DFT results

Crystal & Symmetry & Method & Volume [Å³/atom] \\
\hline
NiSrN & Cmcm, No. 63 & r²SCAN+rVV10 & 18.1 \\
Na2GeIrO6 & R3, No. 146 & r2SCAN & 11.9 \\
LaIrGe3 & I4mm & r2SCAN & 20.1 \\
Cr4ZrP2 & P42/mnm, No. 136 & r2SCAN & 13.6 \\